Calculated properties

Na2GeBr3Cl (Amm2) | PBEsol (remark: doubtful: the cell and its end members may not have kept one structure) | ΔH_mix relative to Na2GeBr4 (Cmmm) and Na2GeCl4 (Cmmm) 6.417 meV per atom